Calculations on tungsten vanadium silicide (WV2Si6) (C222) with r²SCAN yield a density of states within about 0.2 eV of the Fermi level of 0.419 states/eV per atom, a shear modulus (Hill average) of 170.0 GPa, a Young's modulus (Hill average) of 399.3 GPa, a Poisson's ratio (Hill average) of 0.174, a longitudinal speed of sound in a polycrystal of 8.121 km/s and a transverse speed of sound in a polycrystal of 5.101 km/s.